Computed values

GGA-PBEsol run on hydroxylated (101) face of α-cristobalite SiO₂ with 4.9 OH nm⁻² present as single silanols, band of the antisymmetric Hf-Cl stretch of Cl bonded to Hf (mixed with the torsion of OH bonded to Si; one mode per cell) at the reacting site before the step O-HfCl3* + H → O-HfCl2* + HCl (earlier: HfCl4 binds at O-H and loses Cl as HCl), cell area 1.6 nm² (remark: not checked against measurements; less sure, as it couples to atoms that were held; rough, from few k-points) finished: infrared band strength per cell, summed over the two in-plane axes = 23 km/mol
r2SCAN+rVV10 run on clean Si(001)-2×1, band of the bend of GeH bonded to three Si (2 modes per cell) at the reacting site after the step PH3(g) → PH2* + H* (at the two atoms of one dimer (bare Si and bare Ge)), 2.4 nm² cell (remark: not checked against measurements; the product may have lower forms) finished: IR band intensity per simulation cell (electric field along the surface normal) = 0.0 km/mol
GGA-PBEsol run on β-Si₃N₄(0001) with NH₂ and NH coverages of 6.0 and 6.0 nm⁻², band of the N-C stretch of CH2 bonded to C and N (mixed with the C-C stretch of CH3 bonded to C; rock of CH3 bonded to C; the lower in wavenumber of 2 such; one mode per cell) at the reacting site after the step N-H* + Hf(NEtMe)4 → N-Hf(NEtMe)3* + HNEtMe, cell area 1.5 nm² (remark: not checked against measurements; the product may have lower forms) finished: IR band intensity per simulation cell (electric field along the surface normal) = 1.4 km/mol